Task: estimate the r2SCAN result for a neutral Al vacancy (site 2 of 2) in GaAl2BAs4 (space group Cm) (32-atom cell) (remark: doubtful).
Answer: net μ_spin per cell 1 μB

Task: estimate the PBEsol+D3(BJ) result for the point defect Zn(Al) in tetragonal aluminum thiophosphate (AlPS4) (space group #112) (1 in 4) (remark: doubtful).
Answer: net μ_spin per cell 0.000 μB and maximum local spin moment 0.000 μB

Task: estimate the PBEsol result for a neutral O interstitial in Ni3TeO6 (space group R3) (40-atom cell).
Answer: net μ_spin per cell 8.002 μB and maximum local spin moment 1.456 μB

Task: estimate the PBEsol+D3 result for the point defect Cl(O) (site 3 of 3) in a sheet of SbAsO4 (1 in 16).
Answer: net μ_spin per cell 1 μB and maximum local spin moment 0.320 μB

Task: estimate the PBEsol result for the point defect Zn(Ga) in tetragonal Ga2S2Te (space group #109) (1 in 12).
Answer: net μ_spin per cell 0.927 μB and maximum local spin moment 0.168 μB

Task: estimate the r2SCAN result for the point defect Al(Zn) (site 5 of 6) in trigonal Zn6S4SeTe (space group #156) (16.7% Al) (remark: doubtful).
Answer: net μ_spin per cell 0.432 μB and maximum local spin moment 0.092 μB

Task: estimate the r2SCAN result for the point defect C(N) in cubic germanium nitride (Ge3N4) (space group #220) (1 in 16).
Answer: net μ_spin per cell 1 μB and maximum local spin moment 0.463 μB

Q: What does PBEsol give for the neutral point defect Ge(Bi) (site 1 of 2) in a sheet of GeBi2Te4 (28-atom cell) (remark: doubtful)?
A: The net μ_spin per cell is 0.277 μB and the maximum local spin moment is 0.019 μB.